DFT results

A Va_Si^{×} center in SiC7 in P-42m, tetragonal (under -1% of biaxial strain in the (001) plane, 32-atom cell) was studied in MS2, where its theoretical widest gap near the Fermi level equals 0.672 eV and its theoretical gap between filled and empty levels equals 0.000 eV.